First-principles data

hydroxylated α-Al2O3 (0001) facet with bridge-bonded OH at a surface concentration of 15.3/nm², surface O atom (bonded to 2 Al, and to Hf of the adsorbate; accepting an H bond from O; level with the adsorbate-free surface's top heavy atom) beside the adsorbed product of the step O-H* + HfBr4 → O-HfBr3* + HBr, coverage 0.73 per nm² | PBEsol ΔSCF on r2SCAN+rVV10 geometries (remark: its lab check passed, but had no case like this; the product may have lower forms) | BE(O 1s) relative to E_vac of the surface prior to adsorption (single-line experimental calibration) 534.26 eV | O 1s chemical shift referenced to the substrate's own O 1s line -0.08 eV
amorphous indium gallium zinc oxide with an atomic ratio of In:Ga:Zn = 2:1:1, O atom (bonded to 3 In and 1 Ga; 2.45 Å from the defect) at interstitial H (charge +1; as a hydroxyl; nearest metals Zn at 2.5 Å, Ga at 2.5 Å, In at 2.6 Å, Ga at 2.7 Å and In at 2.8 Å) | r2SCAN (remark: not checked against measurements; a learned potential made the glass; without the cell's charged background, about 0.2 eV higher per unit of positive charge; with the core hole its sign may differ) | initial-state O 1s core-level shift (CLS) from the mean O binding energy in the defect-free film -0.39 eV | initial-state O 1s core-level binding energy shift relative to the same atom in the defect-free structure -0.08 eV
(1 2 1)-plane anti-phase boundary produced by a 1/2[1 -1 1] translation in NiAl (structure type CsCl) | r2SCAN (remark: not checked against measurements) | interfacial energy of the antiphase boundary 0.833 J m-2
Si–Cl bond rupture by F⁻(aq) in the post-halogen-etch silicon model cluster Si(SiH3)3–Cl, 2 further explicit waters, etchant at 1 mol/L, associative path | LC-ωPBE-D3(BJ)/SMD//B3LYP-D4 (remark: this method missed its lab check) | reactant-complex free energy at 25 °C, referenced to the free reactants 30.4 kJ/mol | ΔGIM relative to the sum of the isolated reactants (adduct intermediate, T = 25 °C) -25.1 kJ/mol | Gibbs energy ΔG of the post-reactive complex relative to the reactants at infinite separation (25 °C) -39.2 kJ/mol